Simulation summary

With RPBE, we obtain for C diffusion along the Σ9 (114)[1-10] symmetric tilt grain boundary in bcc W (remark: the same calculation in r2SCAN missed its lab check) a segregation energy from its most stable site in bulk W (negative if bound) of -2.89 eV.